Simulation summary

We ran DD-PBE0 on HSE06 geometries on Al on Ti's site next to interstitial H in rutile TiO2 in P42/mnm (charge -1, spin 1/2, about C1 symmetry, nucleus: Ti with 6 O at 1.97 to 2.04 Å, with the most spin) (remark: not checked against measurements) and found that its nuclear quadrupole coupling constant CQ of ⁴⁷Ti is 20.7 MHz.
We ran DD-PBE0 on HSE06 geometries on Ti on Hf's site next to a vacancy of Si in HfSiO4 in I41/amd (charge -1, spin 1/2, about C2v symmetry, nucleus: Ti with 6 O at 1.75 to 2.37 Å, part of the defect, 3.43 Å from the atom with the most spin) (remark: not checked against measurements) and found that its nuclear quadrupole coupling constant CQ of ⁴⁷Ti is -21.6 MHz.
We ran DD-PBE0 on HSE06 geometries on a titanium–silicon defect pair (Ti_Si–Si_C) in 4H-silicon carbide (4H polytype, charge +3, spin 1/2, on the quasi-cubic site of C and the quasi-cubic site of Si, about Cs symmetry, nucleus: Ti with 2 Si at 2.25 to 2.29 Å and 4 C at 2.33 to 2.63 Å, part of the defect and with the most spin) (remark: not checked against measurements; the ground state is unsure) and found that its nuclear quadrupole coupling constant CQ of ⁴⁷Ti is -71.2 MHz.